LAK with a full core hole on r²SCAN geometries gives an O atom (neighbours Ga at 1.78 Å (which has 4 O), Ga at 1.80 Å (4 O); 3.77 Å from the defect) at an O vacancy (charge 0; the missing O was bonded to 1 In and 2 Ga; nearest metals Ga at 1.4 Å, Ga at 1.5 Å, In at 3.3 Å, In at 3.4 Å and Ga at 3.5 Å) in non-crystalline In–Ga–Zn oxide with [In]:[Ga]:[Zn] = 1:2:1 (spectrum broadened by 1 eV, photon energies calibrated using the experimental ZnO peak) (remark: not checked against measurements; a learned potential made the glass; includes a lasting rearrangement of the glass) an O K-edge absorption cross section at the 1st of 4 peaks of 0.94 Mb, an O K-edge XANES peak height (absolute cross section, 2nd of 4 peaks) of 0.79 Mb, an O K-edge XAS peak height (absolute cross section, 3rd of 4 peaks) of 0.43 Mb and an O K-edge NEXAFS peak height (absolute cross section, 4th of 4 peaks) of 0.43 Mb. harmonic transition-state theory on optB88-vdW//rev-vdW-DF2 gives the reaction Ru(acac)3* → Ru(CH3C(O)CHC(CH2)O)(acac)2* + H* on Ru(10-15) predosed with 5.9 CO per nm² (1.69 nm² cell, acac: acetylacetonate) (remark: the same calculation in rev-vdW-DF2 missed its lab check on clean surfaces' barriers; any barrier to entering the layer is left out; may be too fast, as any rise to the separated fragments isn't counted) a base-10 logarithm of the reaction probability per incident gas molecule at 300 °C, if not blocked by the layer of 0.0. HSE predicts that an N dangling bond (backed by two Si) with S in place of the N near the interface of Si3N4 on the polar faces of GaN (2.7 Å into the amorphous Si3N4 from interface 1, the Ga face, (0001), of GaN against Si3N4) (remark: one site in one model; this method missed its lab check) has an energy of the +2/0 transition level relative to the valence-band edge of GaN of 1.08 eV. r²SCAN predicts that the (La_B–V_B) defect complex in cubic BAs (in the most stable geometry along its diffusion pathway) (remark: not checked against measurements) has an algebraically smallest eigenvalue of Pij, the elastic dipole tensor, in the -3 charge state with EF at the valence-band edge (positive if the crystal expands) of 9.3 eV, a median eigenvalue of Pij for q = -3 and EF = Ev (positive = lattice expansion) of 33.7 eV and a maximum eigenvalue of the elastic dipole tensor Pij for q = -3 and EF = E_VBM (positive = expansive) of 34.3 eV.